B1WC run on Mg2Cd2ZnSe5 (Cm) finished: calculated E_gap = 2.3 eV
vdW-DF3-opt2 run on triclinic C₆H₁₄N₄O₄S₂ (P1̄), at 0.5 GPa finished: calculated E_gap = 2.3 eV
HSE run on tetragonal NiZnC₄N₄ (P4₂/mcm) finished: calculated E_gap = 5.3 eV
HSE run on WMo7 (Fm-3m) finished: calculated E_gap = 0.0 eV
HSE run on Sn2SeTe (Cm), +1% uniaxial strain along [100], other dimensions held finished: calculated E_gap = 0.6 eV
HSE06+D3 run on monoclinic TeAsI (P2₁/m) finished: calculated E_gap = 1.3 eV
r2SCAN-L run on tetragonal Pd₂Pt₃Ni₂ (I4mm) finished: calculated E_gap = 0.0 eV
GGA-PBEsol run on KInF3 (R-3) finished: calculated E_gap = 2.9 eV
GW (G0W0@HSE06) run on PbSn2S3 (P-3m1), on the lattice of PbSn2Se3 finished: calculated E_gap = 0.6 eV
HSE06+D3(BJ) run on C2H3CuClN (P21/m), on the lattice of C2H3AuClN finished: calculated E_gap = 4.5 eV
HSE run on rhombohedral Zn₂Hg₂SSe₃ (R3m) finished: calculated E_gap = 0.6 eV
HSE run on tetragonal Mg₈Al (I4/mmm) finished: calculated E_gap = 0.0 eV